{"compound": "Cu at the Σ9 (114)[1-10] symmetric tilt boundary in body-centred cubic W", "system": "substitutional at W site, 2.35 solute atoms/nm²", "method": "DFT (r2SCAN)", "shortest Cu-W contact [Å]": 2.53, "net atomic charge of the Cu solute from Bader analysis [e]": -0.60, "solute-induced expansion normal to the boundary (relative to the clean boundary) [Å]": -0.19}